| compound | system | functional | remark | result |
|---|---|---|---|---|
| HF-dosed α-quartz SiO₂(0001) (9.7 geminal silanols nm⁻², 2.8 HF nm⁻²) | one impact of a neutral 50 eV Ar atom, incident along the normal, on a line that passes 1.49 Å from H 2.4 Å above the top and 1.65 Å from O 1.6 Å above the top, slab at 0 K, at the moment of the greatest force on the projectile | r²SCAN molecular dynamics | one trajectory, not a mean | total force on the impinging particle 38.3 eV/Å; projectile–nearest O distance 1.47 Å; projectile depth coordinate measured from the host's highest atom (positive into the solid) -0.86 Å |
| single Sr atom on unsupported 1H-phase WS₂ monolayer with a W vacancy and three of the S atoms bonded to it also missing, cut from the upper face | - | HSE06+rVV10 on r²SCAN+rVV10 geometries | the same calculation in r2SCAN+rVV10 missed its lab check | adsorption energy at the most stable site, relative to the isolated atom (positive = bound) 4.12 eV; E_TS − E_free atom for penetration through the sheet -2.19 eV; ΔE at the most stable site, relative to an adatom on the defect-free sheet -3.07 eV; ΔE_TS for passing through the sheet (ref. adatom on pristine sheet) -1.15 eV |